Q: What does MGGAC give for Ba3MoS6 (C2/m, no. 12)?
A: The calculated energy band gap is 0.36 eV.

Task: estimate the r2SCAN meta-GGA result for CsVS2 (C2/c) (-3% uniaxial strain along [010]).
Answer: net magnetic moment μ 0.00 μB per atom